DFT results

* gaseous Rh(EtCp)2, name: bis(ethylcyclopentadienyl)rhodium: binary-encounter-Bethe (BEB) theory on Hartree-Fock orbitals with an ωB97M-V threshold (remark: not checked against measurements; Hartree-Fock's electronic state may differ from DFT's) peak value of the total electron ionisation cross-section Q_ion 37.7 Å², electron energy at the peak of the ionisation cross section 74 eV
* clean InAs(110) surface, reaction Sn (adatom) + In (top layer) → Sn (top layer) + In (adatom) (an adatom's exchange into the top layer), 1.57 nm² cell: transition-state theory on HSE06-D3(BJ)//r2SCAN+rVV10 (remark: not checked against measurements) log10 of k in 1/s for the activated step at a temperature of 400 °C 6.1, log10 of k in 1/s for the activated step at a temperature of 550 °C 7.3, log10 of k in 1/s for the activated step at a temperature of 700 °C 8.0
* diamond cubic Si (Fd-3m), Sc on Si's site, in its lowest form at each charge: r2SCAN relaxation volume in charge state +1 with the Fermi level at the valence band maximum 5.1 Å3, defect relaxation volume in charge state +1 at EF = E_CBM 2.3 Å3, ∂E^f/∂ε_biax, (001) plane, tensile ε > 0, q = +1, EF = VBM -39 meV/%, dE_f/dε for uniaxial stress ∥ [110] (ε > 0 in tension, q = +1, EF = E_VBM, min. over orientations) -89 meV/%, max. dE_f/dε over orientations (uniaxial stress ∥ [110], tensile ε > 0, q = +1, EF = E_VBM) 52 meV/%
* bare W(110), ordered monolayer of the sulfonic acid C8H18O3S (R-SO3H → RSO3* + ½ H2, R = octyl): r2SCAN+rVV10 on rev-vdW-DF2 geometries (remark: not checked against measurements; a small difference, which magnifies errors) grafting energy per additional molecule between grafting densities of 3.54 and 4.04 nm⁻² (negative = favourable) -4.0 eV, grafting energy per additional molecule between grafting densities of 4.04 and 4.72 nm⁻² (negative = favourable) -4.0 eV
* InGaZnO4 (amorphous), Ga atom (bonded to 5 O at 1.89 to 2.07 Å), defect-free, quenched sample 1: r2SCAN (remark: such values missed their lab check; a learned potential made the glass) ⁷¹Ga NMR quadrupolar coupling parameter C_Q -21.0 MHz, quadrupole asymmetry parameter η 0.80
* Br adatom on Mo(110) precovered with 6.2 I atoms per nm², 1.12 nm² cell: rev-vdW-DF2 (remark: this method missed its lab check on clean surfaces) ΔE_ads (negative for stable adsorption) -3.44 eV, change in adsorption energy relative to the clean surface (positive = weaker binding) 0.61 eV
* NF3/α-Al2O3(0001) adsorption system, bare surface, coverage 0.73 per nm², reacted: split into NO (with O from the surface, unbound) and 3 × F (on Al), 3 F-N bonds opened: ωB97M-V//r2SCAN+rVV10 (remark: not checked against measurements; other products may be lower) E_ads for reactive adsorption from the gas phase (negative if exothermic) -6.51 eV
* aqueous hydrolysis of the silicon model compound Si(SiH3)2F-SiH3 at the Si-Si bond, 3 further explicit waters, in pure water, associative path: PBE0-D3(BJ)/SMD//B3LYP-D4 (remark: this method missed its lab check) Gibbs free energy of the reactant complex relative to the separated reactants at 25 °C 19.0 kJ/mol, G(adduct intermediate) − G(separated reactants) at 25 °C 71.8 kJ/mol, ΔG‡ of TS2 for Si–Si scission with 2 H transfers at 25 °C, measured from the separated reactants 100.8 kJ/mol, G_rel of the product complex (25 °C, reference: infinitely separated reactants) -55.0 kJ/mol
* C2H4* dissociation to 2 CH2* on the Al termination of RuAl(100): RPBE//rev-vdW-DF2 forward activation barrier from the adsorbed reactant 2.22 eV, ETS − E(gas-phase reactant) 1.72 eV
* an isolated pair of neutral Ru and Pd atoms, lowest electronic state found, relative to the separate atoms: scalar-relativistic CCSD(T) (remark: not checked against measurements; less sure, as one determinant describes the pair poorly) interaction energy at a separation of 1.5 Å 17.05 eV, interaction energy at a separation of 1.8 Å 2.352 eV, interaction energy at a separation of 2 Å -0.886 eV, interaction energy at a separation of 2.2 Å -1.833 eV
* dissociation of adsorbed ZnCl into adsorbed Zn and Cl on Ru(0001): harmonic transition-state theory on RPBE//rev-vdW-DF2 log10 of the rate constant of the forward reaction in s⁻¹ at 200 °C 8.0, log10 of the rate constant of the forward reaction in s⁻¹ at 300 °C 8.7, log10 of the rate constant of the forward reaction in s⁻¹ at 400 °C 9.2, log10 of the reverse rate constant in s⁻¹ at 300 °C, per site at unit coverages 8.6
* monoclinic ZrO2 (P21/c), vacancy of O, charge -1, spin 1/2, on the O site with 4 Zr at a mean 2.21 Å, about C1 symmetry, nucleus: Zr with 6 O at 2.03 to 2.32 Å, 3.31 Å from the atom with the most spin: HSE06 (remark: hardly checked against measurements for such a metal; much of the isotropic part may be the PAW potential's error; the isotropic part is numerically unsure by about 3 MHz; the orbital term is left out, and may be large; the isotropic part lacks core polarization) smallest-magnitude principal value of the ⁹¹Zr hyperfine tensor 3.96 MHz, zirconium-91 principal hyperfine coupling (intermediate in magnitude) 10.7 MHz, zirconium-91 principal hyperfine coupling (largest in magnitude) 17.8 MHz
* intermediate along the protonolysis pathway NbI5(g) + N2H4(g) → Nb(NH2NH)I4(g) + HI(g), singlet, whose only reacting bonds are the old H-N and the new Nb-N: ωB97X-D3(BJ) d(Nb–I) for the bond broken by the reaction 4.63 Å, MBO of the Nb–I bond that breaks in the reaction 0.10, d(H–N) for the bond broken by the reaction 1.05 Å, MBO of the H–N bond that breaks in the reaction 0.82, d(Nb–N) for the bond formed by the reaction 2.17 Å, Nb-N Mayer bond order (bond formed by the reaction) 1.19
* the gas-phase ion-pair formation e⁻ + TiCl4(NMe3) → TiCl3(NMe3)⁺ + Cl⁻ + e⁻: ωB97M-V//ωB97X-D3(BJ) (remark: not checked against measurements) minimum energy thermochemically required for the reaction at 0 K 6.44 eV
* gas-phase dissociation ZrCl(OMe) → Zr(OMe) + Cl: r2SCAN-D4//ωB97X-D3(BJ) (remark: not checked against measurements; a ground state's spin is unsure) ΔE_diss(0 K) 5.38 eV
* unsupported (100) nanosheet comprising 6 cationic layers of orthorhombic Pca21-Hf0.5Zr0.5O2, polar axis c, Hf and Zr in alternate planes, with 2 NH3 taken up on each face per 26 Å² cell: r2SCAN+rVV10 (remark: not checked against measurements) surface stress σs parallel to the 5.04 Å side of the cell (+ tensile, − compressive) -0.95 N/m, surface stress f⊥ (perpendicular to the 5.04 Å cell edge, positive for tension) -1.93 N/m, magnitude of the surface shear stress along the 5.04 Å cell edge 1.60 N/m
* 2H-MoTe2 (P63/mmc) with As on 2.08% of the Te sites (5.4×10²⁰ cm⁻³), bulk layered crystal, periodic array of neutral dopants, at the undoped r2SCAN+rVV10 lattice, no spin-orbit coupling: r2SCAN on r2SCAN+rVV10 geometries (remark: not checked against measurements) number of valence-band holes per acceptor 1
* reaction of HF with Si(OH)3(OSiF3) in water to give SiF4 and Si(OH)4, undissociated molecules at 1 mol/L in pure water, no explicit solvent: ωB97M-V/SMD//B3LYP-D4 (remark: checked against only a few measurements; the continuum hydrates HF too weakly) ΔG at 25 °C -12.5 kJ/mol, Eel(products) − Eel(reactants) -4.9 kJ/mol
* the aqueous reaction H2O2 + GeH2(GeH3)2 → H2O + GeH(OH)(GeH3)2, undissociated molecules at 1 mol/L in pure water, no explicit solvent: r2SCAN-D4/SMD//B3LYP-D4 (remark: checked against only a few measurements) ΔG at 25 °C -348.1 kJ/mol
* amorphous phase of CaMgSi2O6, reaction Si-O + H2O → Si-OH + H-O of one molecule with one Si-O bond, at one 1.91 Å bond picked for a low product, with the attacked Si bonded to 5 O, and the leaving O to 2 Si and 1 Mg at angles of 93° and 138° to the bond: r2SCAN on r2SCAN+rVV10 geometries (remark: the same calculation in r2SCAN+rVV10 missed its lab check on reaction energies; a learned potential made the glass; other bonds change too; the search is unsure in glasses with a metal) reaction energy relative to the gas-phase molecule and the pristine glass (negative = exothermic) -0.84 eV
* gaseous InMe(NMe2), name: (dimethylamido)(methyl)indium: ωB97M-V without VV10//ωB97X-D3(BJ) μ 0.55 D
* amorphous indium gallium zinc oxide with an atomic ratio of In:Ga:Zn = 5:1:6, O atom (bonded to 1 In and 3 Zn; 3.10 Å from the defect) at an O vacancy holding two H (charge +2; as one H on metal and a hydroxyl; the missing O was bonded to 2 In and 1 Ga; nearest metals Ga at 1.7 Å, In at 2.1 Å, Zn at 3.2 Å, In at 3.3 Å and Zn at 3.4 Å): LAK on r2SCAN geometries (remark: such values missed their lab check; a learned potential made the glass) oxygen-17 quadrupolar coupling C_Q 3.58 MHz
* gas-phase reaction CF2CCHC(CF2)OH → CF2CCCCF2 + H2O: PBE0-D3(BJ) (remark: not checked against measurements) ΔHr(T = 298 K) 131.9 kJ/mol, reaction entropy change, ΔSr, at 298 K and 1 bar 156 J/(mol K)
* polar orthorhombic (Pca21) HfO2, clamped to the polar phase's (011) plane at -3% biaxial strain, in its own lowest orientation: r2SCAN+rVV10 effective coordination number around Hf 6.8, average bond length of Hf 2.111 Å, effective coordination number around O 3.4, average bond length of O 2.110 Å
* Ce-doped polar orthorhombic HfO2 (Pca2₁) with Ce on 6.25% of cation sites, (111) film at +2% biaxial strain, one quasi-random Hf30Ce2O64 cell: PBEsol (remark: not checked against measurements) ⟨ε^S⟩, static relative permittivity 26.2, low-frequency dielectric constant along the growth direction at constant strain 24.4, mean optical dielectric constant 5.31, εa at fixed strain (static, long axis) 22.4, ε22(0), electronic plus ionic, at fixed strain 28.9, εcc(0) at fixed strain, c being the polar axis 27.2
* β-Si3N4(0001) with 6.0 NH2 and 6.0 NH per nm², after adsorbing 5.3 HCl per nm², removal of one surface atom as NH3(g), 1.50 nm² cell: HSE06//r2SCAN+rVV10 (remark: not checked against measurements; an upper bound) E_removal (easiest site found, any ligands from the surface) 0.94 eV
* amorphous indium gallium zinc oxide with an atomic ratio of In:Ga:Zn = 1:1:2, O atom (bonded to 1 In and 2 Ga at 1.87 to 2.03 Å), defect-free, quenched sample 4: r2SCAN (remark: such values missed their lab check; a learned potential made the glass) oxygen-17 quadrupolar coupling C_Q 5.55 MHz, quadrupole asymmetry parameter η 0.55
* alpha-quartz O2Si, hydrogen–hafnium complex (H_i–Hf_Si), charge 0, spin 1/2, about C1 symmetry: r2SCAN on HSE06 geometries (remark: this charge is never the stable one) net spin magnetization summed over all H sites 0.79 electrons, net spin magnetization summed over all Hf sites 0.01 electrons, net spin magnetization summed over all O sites 0.19 electrons, net spin magnetization summed over all Si sites 0.00 electrons
* the aqueous cleavage of the B-O bond of B(OH)2-OB(OH)2 (a cluster model of B2O3) by OH⁻, 3 further explicit waters, etchant at 1 mol/L, associative path: LC-ωPBE-D3(BJ)/SMD//B3LYP-D4 (remark: this method missed its lab check) Gibbs free energy barrier at 25 °C (largest rise from the reactants or any preceding minimum) 47.8 kJ/mol, log10(k_Eyring/s⁻¹) per bond at 25 °C with 1 mol/L etchant 4.4
* adsorbed CH4 on β-Ga2O3(010) after fluorination to 2.9 terminal plus 8.7 bridging F per nm², coverage 0.73 per nm², intact: rev-vdW-DF2//r2SCAN+rVV10 (remark: not checked against measurements; the surface is metastable, as it has a lower form) binding energy to the surface (negative if bound) -0.19 eV
* bare C54-phase TiSi2(001), C atom (bonded to H, 2 C and Ru, and to Ti of the surface; C-C 1.49 Å, C-Ru 2.23 Å, C-surface Ti 2.39 Å) of intact adsorbed RuCp2, coverage 0.64 per nm²: PBEsol ΔSCF on r2SCAN+rVV10 geometries (remark: not checked against measurements; the thin slab distorts; the surface is metastable, as it has a lower form; partly dissociated, with a bond stretched by over 18%) C 1s XPS chemical shift vs. C bonded to H, 2 C and Ru in RuCp2 vapor with the work function of the adsorbate-free surface added -1.80 eV
* the aqueous conversion of [InCl2(H2O)4]⁺ (octahedral, singlet) to [InCl2(H2O)3]⁺ (trigonal bipyramidal, singlet), balanced by liquid water: PBE0-D3(BJ)/SMD//B3LYP-D4 with no outer waters (remark: not checked against measurements) ΔG⦵ at 25 °C 17.8 kJ/mol